crystal, system, functional, remark, result
Mo(OH)F4 adsorbate on Mo(110), -, rev-vdW-DF2, -, "net charge of the adsorbed species by Bader analysis -1.60 e; ΔWF on adsorption, 1.12 nm² per adsorbate 0.24 eV; harmonic ν_max of the adsorbate 3522 cm^-1"
EtNH2 adsorbed on amorphous SiO2 with 4.1 OH per nm², "coverage 0.69 per nm², intact", r2SCAN+rVV10, "one small patch, and a learned potential made the glass; the surface is metastable, as it has a lower form", net charge of the adsorbed species by Bader partitioning 0.13 e; adsorbate-induced shift of the vacuum level -0.01 eV
NH3 adsorbed on Ru(0001) precovered with 1.3 (EtCp) per nm², 1.59 nm² cell, rev-vdW-DF2, -, "net charge of the adsorbed species by Bader analysis 0.11 e; work function change upon adsorption, ΔΦ -0.34 eV; harmonic ν_max of the adsorbate 3424 cm^-1"